compound & symmetry & case & method & remark & result \\
\hline
α-quartz SiO2 & P3221 & B on Si's site next to Mg on Si's site, charge 0, C1 symmetry, atom: the defect's B, with 3 O as neighbours & r2SCAN & - & highest single-atom vibrational wavenumber with all other atoms frozen 1158 cm⁻¹; Einstein-oscillator wavenumber ν̃_E for one atom vibrating along its second-stiffest axis in an otherwise rigid lattice 1095 cm⁻¹; Einstein-oscillator wavenumber ν̃_E for one atom vibrating along its axis of smallest force constant in an otherwise rigid lattice 600 cm⁻¹ \\
amorphous InGaZnO$_{4}$ cooled from the melt at 3 K/ps & - & Ga atom (bonded to 4 O; 3.49 Å from the defect) at an O vacancy holding two H (charge +2; as one H on metal and a hydroxyl; the missing O was bonded to 1 In, 1 Ga and 1 Zn; nearest metals In at 2.0 Å, Ga at 2.0 Å, Zn at 2.5 Å, Zn at 2.9 Å and Ga at 2.9 Å) & r2SCAN & such values missed their lab check; a learned potential made the glass; the sign means little, as η is near 1 & ⁷¹Ga quadrupole coupling C_Q (eQV_zz/h) -16.9 MHz; EFG asymmetry parameter η 1 \\
bare Ru(0001) & - & reaction AlMe3 → C3H8Al* + H* (by C-H scission; AlMe3 = trimethylaluminium) at a full inhibitor layer of bis(dimethylamino)dimethylsilane (bound by SiMe2(NMe2)2 → SiC6H17N2* + ½ H2; 1.9 per nm²), 1.57 nm² cell & optB88-vdW//r2SCAN+rVV10 & not checked against measurements; other bonds change too; the inhibitors move aside, over an unknown barrier & final-state energy with products adsorbed, relative to reactants at infinite separation -0.97 eV \\